Formula, Symmetry, Functional, Remark, ΔH_f [eV atom⁻¹], measured
tetragonal diplatinum silicide, -, r²SCAN-L, -, -0.6, formation enthalpy -213.4 kJ/mol
B2 nickel monoaluminide, "Pm3̄m, no. 221", PBE+D3, -, -0.7, formation enthalpy -118.5 kJ/mol (β)
ZrW2O8, P213, "r²SCAN+rVV10, corrected for spin-orbit coupling", -, -2.6, -
hexagonal SrM (SrFe₁₂O₁₉), "P6₃/mmc, no. 194", r²SCAN0, -, -2.1, -
Fe2BP3O12, P63/m, revPBE+D3, D3 may have made this false, -1.9, -
rock-salt ThC, Fm-3m, BEEF-vdW, -, -0.3, "formation enthalpy -125.5 kJ/mol (cubic, 298 K)"
pyrite FeS2, Pa-3, BLYP, -, -0.4, "formation enthalpy -41 kcal/mol, or -0.593 eV/atom (298 K)"
stibnite diantimony trisulfide, -, LAK, -, -0.3, formation enthalpy -36 kcal/mol (298 K)